{"compound": "MgZnAl4As4Te2", "space_group": "Pmn21", "method": "r²SCAN", "bulk modulus B0 [GPa]": 62}